{"formula": "InGa2Ni3", "sg": "P4/mmm", "xc": "PET-OMat-S (machine-learned potential)", "volume [Å³ per atom]": 13.5}
{"formula": "AlGa2Fe3", "sg": "P4/mmm", "xc": "PBEsol+SOC", "density of states within about 0.2 eV of the Fermi level [states/eV per atom]": 1.086, "largest spin moment on one atom [μB]": 0.893, "largest orbital moment on one atom, in size [μB]": 0.045}